Calculations on Mg on Si's site next to Ti on Si's site in 4H-SiC (P63mc) (4H polytype, charge -1, C1 symmetry, local vibrational mode: the 4th highest of 4, mostly of atoms other than the defect's Mg, in a phonon gap) with DFT-r2SCAN yield a share of the mode's kinetic energy (on a C 2.15 Å from the defect's Mg) of 0.54, a share of the mode's kinetic energy (on a nearby Si, the highest in share of 3 such) of 0.07, a share of the mode's kinetic energy (on a nearby Si, the 2nd highest in share of 3 such) of 0.07, a share of the mode's kinetic energy (on a nearby Si, the 3rd highest in share of 3 such) of 0.07 and a share of the mode's kinetic energy (on the defect's Mg) of 0.03.
Calculations on B_Ga–Sn_Ga in wurtzite gallium mononitride (P63mc) (charge +1, C1 symmetry, local vibrational mode: the 5th highest of 7, in a phonon gap) with DFT-r2SCAN yield a share of the mode's kinetic energy (on the defect's B) of 0.23, a share of the mode's kinetic energy (on an N 1.63 Å from the defect's B) of 0.21, a share of the mode's kinetic energy (on an N 1.65 Å from the defect's B) of 0.20, a share of the mode's kinetic energy (on an N 1.67 Å from the defect's B) of 0.14, a share of the mode's kinetic energy (on an N 1.70 Å from the defect's B) of 0.04 and an angle of the motion from the c axis (for the defect's B) of 84 degrees.